formula & symmetry & case & theory & remark & result \\
\hline
molybdenum carbide Mo2C & Pbcn & solute Cr atoms, rich limits set by the pure elements or spontaneous vacancies, ignoring other compounds & optB86b-vdW on r²SCAN geometries & the same calculation in r2SCAN missed its lab check & equilibrium activation energy of diffusion by Mo vacancies, from its most stable site (Mo-rich) 5.28 eV; equilibrium activation energy of diffusion by Mo vacancies, from its most stable site (C-rich) 5.00 eV \\
bare AlN(10-10) surface & - & F atom (in C4F3; bonded to C; F-C 1.30 Å) of reacted hexafluorobutadiene (split into 3 × F (on Al) and C4F3 (on Al and N)), coverage 1.08 per nm² & HSE06 ΔSCF on r²SCAN+rVV10 geometries & its lab check passed, but had no case like this; other products may be lower & core-level F 1s binding energy (from the vacuum level of the adsorbate-free surface, calibrated to one measured line) 691.94 eV \\
intermetallic IrAl & Pm-3m & Sb-on-Al substitution (Sb_Al) & DFT (r2SCAN) & - & Bader charge of Sb 0.93 e; magnetic moment of Sb 0 μB; relaxation volume 9.9 Å³; shortest Sb-Ir distance 2.63 Å; shortest Sb-Al distance 3.05 Å \\
C on Hf's site near the interface of monoclinic HfO2(001) on amorphous SiO2 & - & 0.4 Å into the monoclinic HfO2 from interface 2, at a site bonded to 7 O & HISS & one site in one model; a metastable level in HSE06; includes a wider rearrangement of the stack; the same calculation in HSE06 missed its lab check & transition level above valence band of monoclinic HfO2 (+1/0) 1.54 eV; transition level above valence band of monoclinic HfO2 (0/-1) 6.18 eV \\